Simulation summary

cubic aluminium [Fm-3m, no. 225], osmium replacing aluminum at the intrinsic stacking fault on the (111) plane / PBEsol on rescaled r2SCAN geometries (VASP) (remark: not checked against measurements; the reference site may not be converged) / segregation energy at the site closest to the fault plane (negative = bound) 0.109 eV / segregation energy at the lowest-energy site near the fault (negative = bound) -0.095 eV